DFT results

- TiO2 (Imma), N substituting for O (site 1 of 2), under +3% of biaxial strain in the (100) plane, 2.78% N: HSE03 (remark: doubtful) theoretical width of the largest electronic gap close to EF 2.058 eV [measured: undoped TiO2 (phase not stated): band gap 3.03 eV (0 K)]
- rhombohedral CSi3 (R3m), arsenic-on-carbon substitution, site fraction 1/7: GFN1-xTB (tight binding) N(E) within ~0.4 eV of EF 0.151 states/eV per atom
- trigonal Ga3CuCo(11-20) surface (P3m1), film 8.2 angstroms in thickness: DFT-PBE γ_surf 1.11 J/m²
- rhombohedral PtCoSi4 (R-3m): SevenNet-l3i5 (machine-learned potential) single-crystal elastic constant C44 28.66 GPa
- NaYC2O6 (C2), Ga substituting for C, 1 in 6: DFT-PBE (remark: doubtful) substitution energy 2.63 eV
- cubic Si7Ge (P-43m): DFT-PBE B0 85 GPa
- VCl3, 2D slab: DFT-r2SCAN (remark: doubtful) N(E) within ~0.4 eV of EF 0.226 states/eV per atom, spin polarization P close to the Fermi level 100 %
- InTe (Fm-3m), (110) surface, 15.6 Å film: DFT-PBE vacuum work function 4.30 eV
- ZrSnS2Te2, sheet: WC (remark: doubtful) vacuum work function 5.40 eV
- 1T-TiSe2 (P-3m1), La substituting for Ti, 1 in 9: optB88-vdW (remark: doubtful: it includes the strain energy of another functional's geometry) substitution energy 0.02 eV
- trigonal Cd2Cl3Br (P3m1), sulfur-on-bromine substitution, site fraction 1/4: PBEsol+D3(BJ) (remark: doubtful: it includes the strain energy of another functional's geometry) substitution energy 2.50 eV
- monoclinic Al6CuIrMo (Cm): DFT (LDA) lattice parameter a 5.640 angstrom, cell length b 5.638 angstrom, unit-cell edge length c 9.739 angstrom